DFT results

compound & symmetry & theory & formation energy [eV per atom] \\
\hline
AgLi$_{10}$N$_3$ & P-6m2, hexagonal & r2SCAN+rVV10 & -0.39 \\